* bare Ru(0001), surface Ru atom (bonded to 9 Ru, and to S of the adsorbate; level with the adsorbate-free surface's top heavy atom; one of 2 alike) beside the adsorbed product of the step EtSH → SEt* + H* (EtSH dissociates at a bond to H), coverage 0.99 per nm²: r2SCAN ΔSCF on r2SCAN+rVV10 geometries (remark: its lab check passed, but had no case like this; the product may have lower forms) Ru 3d5/2 core-level binding energy (CLBE, Fermi-level reference, aligned to one measured peak) 279.72 eV, ΔEB(Ru 3d5/2) relative to the substrate line -0.28 eV, initial-state component of the Ru 3d5/2 binding energy shift with respect to the substrate line -0.25 eV, relaxation contribution to the Ru 3d5/2 chemical shift with respect to the substrate peak -0.03 eV